Computed values

| compound | space group | system | functional | remark | result |
|---|---|---|---|---|---|
| ZnInGaO4 | R3m | Sn on In's site, ordered model, charge +1, no free-carrier scattering, 1e20 defects/cm³, averaged over directions | PBEsol (partly with r2SCAN force constants) + T-matrix and Boltzmann transport | the same calculation in r2SCAN missed its lab check on dopants that give free carriers; the defect's scattering is probably a little low; the real, disordered material conducts heat much less well | lattice thermal conductivity at 300 K (free paths limited by boundaries to 20 nm) 5.34 W/(m K); lattice thermal conductivity at 300 K (free paths limited by boundaries to 100 nm) 9.55 W/(m K); lattice thermal conductivity at 300 K (free paths limited by boundaries to 1000 nm) 16.2 W/(m K) |
| alpha-quartz SiO2 | P3221 | As on Si's site next to C on Si's site, charge +1, C1 symmetry, local vibrational mode: the highest of 2 | r2SCAN | its lab check passed, but had no case like this | isotope shift of the harmonic wavenumber (¹³C in place of ¹²C at the defect's C) -39.3 cm-1; isotope shift of the harmonic wavenumber (¹⁸O in place of ¹⁶O at an O 1.28 Å from the defect's C) -12.4 cm-1 |
| reaction RuCp2* → Ru(cyclo[CCHCHCHCH])(Cp)* + H* on Ru(0001) precovered with 3.8 NH per nm² | - | 1.59 nm² of surface per periodic cell | harmonic transition-state theory on rev-vdW-DF2 | this method missed its lab check on clean surfaces' barriers; may be too fast, as any rise to the separated fragments isn't counted | log10 of the forward rate constant in s⁻¹ (200 °C) 10.4; log10 of the forward rate constant in s⁻¹ (300 °C) 10.8; log10 of the forward rate constant in s⁻¹ (400 °C) 11.1 |
| NiSi2 | Fm-3m | free-standing 1.24 nm thick (111) film, 12 atomic layers, both faces Si-terminated and cut 0.78 Å above the next Ni layer, with 8 F atoms/nm² adsorbed in an ordered layer on the top face, 300 K, current along [10-1] | r2SCAN | not checked against measurements | ballistic conductance per width 6.90 G₀/nm; ballistic conductance per cross-sectional area 0.430 ×10¹⁵ S/m²; ratio to the bulk's ballistic conductance per area 0.780; ratio to the bulk's conductivity (at the same constant relaxation time) 0.740; ratio to the clean film's ballistic conductance (along the same crystal direction) 0.897 |